First-principles data

r2SCAN ΔSCF on HSE06+D3(BJ) geometries gives an O atom (bonded to 2 Hf at 1.91 to 1.97 Å with an angle of 122°; 2.3 Å from the defect's centre; 1.2 Å into the amorphous HfO2 from the interface) at an O vacancy (charge +2; 3.2 Å into the amorphous HfO2 from the interface) in a stack of amorphous HfO2 film on a monolayer of WS2 (remark: atoms' shifts narrowly missed their lab check; one small model of the interface) a core-level O 1s binding-energy shift (relative to the mean line inside the amorphous HfO2 without the defect) of -0.01 eV.

r2SCAN gives Ar trapped at a vacancy of N in cubic tungsten mononitride [No. 221] (4 W and 8 N around the argon atom) a shortest Ar-W distance of 2.39 Å, a shortest Ar-N distance of 2.82 Å and a distance of Ar from the nearest ideal N site (a vacated one) of 0.09 Å.

optB88-vdW//rev-vdW-DF2 predicts that adsorbed atomic F on Al-terminated Al3Ta(110) precovered with C2H5 at 2.9 × 10¹⁴ cm⁻² (lateral cell area: 1.4 nm²) (remark: the same calculation in rev-vdW-DF2 missed its lab check on clean surfaces) has an adsorption energy (negative if bound) of -5.44 eV and a change in adsorption energy from the clean surface (positive if weaker) of 0.15 eV.

G0W0@ωB97X-D3(BJ)//ωB97X-D3(BJ) predicts that gaseous GeMe3 (name: trimethylgermanium) (remark: not checked against measurements) has a binding energy of occupied level 1 (counted from the highest, with levels of like energy grouped) of 7.5 eV, a binding energy of occupied level 2 (counted from the highest, with levels of like energy grouped) of 10.5 eV, a binding energy of occupied level 3 (counted from the highest, with levels of like energy grouped) of 10.7 eV, a binding energy of occupied level 4 (counted from the highest, with levels of like energy grouped) of 13.8 eV, a binding energy of occupied level 5 (counted from the highest, with levels of like energy grouped) of 14.3 eV and a binding energy of occupied level 6 (counted from the highest, with levels of like energy grouped) of 15.4 eV.

r2SCAN predicts that an O atom (bonded to 2 Ga; 2.69 Å from the defect) at an O vacancy with one H 2.8 Å away (charge -1; as H on metal; the missing O was bonded to 2 Ga and 1 Zn; the metals nearest to the vacant site are Ga at 1.5 Å, Ga at 1.5 Å, Zn at 2.6 Å, Ga at 3.5 Å and Zn at 3.5 Å) in gallium zinc oxide (amorphous, 2 Ga per 1 Zn) (remark: such values missed their lab check; a learned potential made the glass; metals trap two of the electrons; the sign means little, as η is near 1) has a quadrupole coupling C_Q of ¹⁷O of -5.24 MHz and a field-gradient asymmetry η of 0.91.

transition-state theory on RPBE with PBEsol's prefactor gives a single Mn adatom at a square-microfacet (A-type) step on the Ru(0001) surface (remark: the same calculation in r2SCAN+rVV10 missed its lab check on barriers; the prefactor is assumed, and may be tenfold off) a rate per path of descending the step by exchange (25 °C) of 3.8 s⁻¹, a rate per path of descending the step by exchange (100 °C) of 890 s⁻¹, a rate per path of descending the step by exchange (250 °C) of 450000 s⁻¹ and a rate per path of descending the step by exchange (400 °C) of 1.4e+07 s⁻¹.

PBEsol on rescaled r2SCAN geometries gives interstitial B (B_i) diffusion in hexagonal pentatitanium trisilicide [No. 193] (remark: not checked against measurements) a migration barrier for diffusion along [001] (without zero-point energy) of 2.86 eV and a migration barrier for diffusion along [001] (with zero-point energy from r2SCAN) of 2.83 eV.

r2SCAN+rVV10 predicts that the band of the Si-Si stretch of SiH3 bonded to Si (mixed with the Ge-Si stretch of SiH2 bonded to Ge and Si; one mode per cell) at the reacting site after the step Si2H6(g) → Si2H5* + H* (at two bonded surface atoms (bare Si and bare Ge)) on otherwise hydrogen-terminated Si(110) surface (A_cell = 1.3 nm²) (remark: not checked against measurements; the product may have lower forms) has an infrared intensity (per cell, field normal to the surface) of 0.9 km/mol.

ωB97M-V/C-PCM//B3LYP-D4 predicts that the aqueous oxidation of the Ge-Ge bond of GeH3-GeH3 (a cluster model of germanium) by H2SO5 (concerted oxidation pathway, 3 extra explicit waters, 1 mol L⁻¹ pre-associated etchant) (remark: this method missed its lab check; the change with temperature is unreliable; B3LYP-D4 and ωB97M-V disagree, so the saddle may be misplaced; probably too high, as this functional overestimates saddles with a long O-O bond; ωB97M-V's barriers for Ge and SiGe are far above those from measured etch rates) has a log10 of the Eyring rate per bond in s⁻¹ (80 °C, 1 mol/L of preassociated etchant) of -13.2 and a log10 of the Eyring rate per bond in s⁻¹ (130 °C, 1 mol/L of preassociated etchant) of -10.9.

rev-vdW-DF2 predicts that the reaction Al(CH3O)(CH3)2* → Al(CH3O)(CH3)* + CH3* on Al-terminated D023-ZrAl3(110) (remark: this method missed its lab check; no saddle, as the path falls straight to the products; the top lies below the separated reactants or products) has an energy of the proposed path's top above the adsorbed reactant of -0.07 eV and an energy of the proposed path's top relative to the gas-phase reactant of -2.01 eV.

PBEsol + Kubo-Greenwood predicts that amorphous-phase Mo48Si12N40 (melt-quenched, frozen ions) (remark: the same calculation in r2SCAN missed its lab check on glasses; quenched so fast that a real film may be bonded otherwise; a learned potential made the glass) has a residual resistivity of 231 μΩ cm.

r2SCAN ΔSCF on r2SCAN+rVV10 geometries predicts that a Cl atom (bonded to Hf of the surface) of reacted PCl3 (split into Cl2P (on Hf and O) and Cl (on Hf)) on hydroxylated monoclinic HfO2(-111) surface (2.3 terminal OH/nm², 2.3 bridging OH/nm²) (adsorbate coverage of 0.76 per nm²) (remark: not checked against measurements; other products may be lower) has a core-level Cl 2p3/2 binding-energy shift (relative to Cl bonded to P in gaseous PCl3) of -3.61 eV, an initial-state part of the Cl 2p3/2 shift (relative to Cl bonded to P in gaseous PCl3) of -2.46 eV and a final-state (screening) part of the Cl 2p3/2 shift (relative to Cl bonded to P in gaseous PCl3) of -1.15 eV.

r2SCAN with half a core hole gives an O atom (neighbours Ga at 1.84 Å (which has 5 O), Ga at 1.86 Å (5 O), Zn at 2.08 Å (5 O), Zn at 2.09 Å (4 O)) in amorphous oxide with a metal composition of In:Ga:Zn = 1:2:1 (quenched sample no. 5, free of defects, convolved with a 1 eV broadening function, energies calibrated on the observed peak of ZnO) (remark: such values missed their lab check; a learned potential made the glass) an onset of the O K-edge absorption (where the cross-section reaches 0.25 Mb) of 532.43 eV, a centroid of the O K-edge absorption (over 528 to 548 eV) of 539.81 eV, a peak energy of the O K-edge absorption (1st of 2 peaks) of 535.2 eV and a peak energy of the O K-edge absorption (2nd of 2 peaks) of 540.8 eV.

r2SCAN predicts that a Ga atom (bonded to 5 O; 2.42 Å from the defect) at two interstitial H from a split H2 (charge 0; as one H on metal and a hydroxyl; the metals nearest to either H are Zn at 1.6 Å, Ga at 2.4 Å, Zn at 2.5 Å, Ga at 2.6 Å and Zn at 2.7 Å) in low-density a-InGaZnO4 model with ρ = 5.53 g·cm⁻³ (remark: such values missed their lab check; a learned potential made the glass) has a quadrupole coupling C_Q of ⁷¹Ga of 18.9 MHz and a field-gradient asymmetry η of 0.69.

PBEsol (partly with r2SCAN force constants) + T-matrix and Boltzmann transport gives Bi on Ga's site in wurtzite GaN [P63mc] (charge +2, no free-carrier scattering, 1e20 defects/cm³) (remark: the same calculation in r2SCAN missed its lab check on dopants that give free carriers; from a small supercell, whose images affect the defect strongly) a mean phonon-defect scattering rate from the mass change alone (1 THz) of 0.23 ns⁻¹, a mean phonon-defect scattering rate from the mass change alone (1.5 THz) of 1.5 ns⁻¹, a mean phonon-defect scattering rate from the mass change alone (2 THz) of 7.7 ns⁻¹, a mean phonon-defect scattering rate from the mass change alone (3 THz) of 160 ns⁻¹, a mean phonon-defect scattering rate from the mass change alone (4 THz) of 56 ns⁻¹ and a mean phonon-defect scattering rate from the mass change alone (6 THz) of 33 ns⁻¹.

HSE06-D3(BJ)//r2SCAN+rVV10 predicts that the ligand transfer F* + NbCl5 → Cl* + NbFCl4, which hands Cl to a top Ga atom (originally bonded to 5 F) on GaF3(01-12) (5-fold-coordinated site) (A = 2.01 nm² per surface cell) (remark: not checked against measurements) has an adsorption energy before reaction (negative if bound) of -1.68 eV.